{"compound": "hexagonal NbSiC2", "space_group": "P6_3mc, No. 186", "system": "substitutional Ta on the Nb site (site 2 of 2), 25% Ta", "method": "DFT (PBEsol)", "unit-cell edge length a [angstrom]": 3.195, "c-axis lattice parameter [angstrom]": 22.02, "average distance from the impurity site to the 4 nearest atoms [angstrom]": 2.078, "change in average atomic volume [%]": 0.032}